First-principles data

1. Nb$_{4}$Hg in I4/mmm, #139: optB86b-vdW density 10.40 g/cm³, states at Fermi level 1.17 per eV per atom
2. LuThNH3 in P3m1: DFT-r2SCAN formation energy -0.97 eV/atom
3. SrSO$_{4}$ in P2$_{1}$/c, #14: DFT-HSE06 calculated band gap 8.13 eV
4. CaIn$_{2}$As$_{2}$ in R$\bar{3}$m, #166: rev-vdW-DF2 volume 26.9 Å³/atom